{"formula": "Fe2Pd3Pt2Ni intermetallic", "sg": "Pmm2", "xc": "DFT-LDA", "spin polarization near E_F [%]": -42.15, "largest atomic spin magnetic moment [Bohr magnetons]": 2.969}
{"formula": "Y2Pt3PdZn2 intermetallic", "sg": "P3m1", "xc": "r2SCAN meta-GGA", "mean density of states in a window of roughly ±0.2 eV centred on E_F [states/eV per atom]": 0.367, "shear modulus (VRH average) [GPa]": 45.67, "Young's modulus (Voigt–Reuss–Hill average) [GPa]": 122.6, "stiffness matrix element C11 [GPa]": 199.2, "stiffness matrix element C12 [GPa]": 112.1, "stiffness matrix element C13 [GPa]": 90.16}
{"formula": "Zn4Pd2GaAl intermetallic", "sg": "P-6m2", "xc": "DFT (PBEsol)", "mean density of states in a window of roughly ±0.2 eV centred on E_F [states/eV per atom]": 0.229}
{"formula": "Ir3Au intermetallic", "sg": "I4/mmm", "xc": "DFT (PBEsol)", "atomic volume [Å³ per atom]": 14.7}
{"formula": "ZrRhPdCu", "sg": "Pmmm", "xc": "DFT (PBEsol)", "min. optical phonon freq. at Γ (imag. as negative) [cm^-1]": 145.9}
{"formula": "Ir3NiSi2", "sg": "Fmmm", "xc": "r2SCAN meta-GGA", "mean density of states in a window of roughly ±0.4 eV centred on E_F [states/eV per atom]": 0.585, "ΔE relative to the P-4m2 configuration [meV atom⁻¹]": 12.24}
{"formula": "CoAg2AuIn2 intermetallic", "sg": "P3m1", "xc": "PET-OMat-S (machine-learned potential)", "stiffness matrix element C11 [GPa]": 134.8, "stiffness matrix element C12 [GPa]": 84.86, "stiffness matrix element C13 [GPa]": 64.11, "stiffness matrix element C33 [GPa]": 143.1, "stiffness matrix element C44 [GPa]": 13.13}
{"formula": "PbBiSbB2O7", "sg": "R3", "xc": "DFT (PBEsol)", "CBM effective mass [m₀]": 0.57}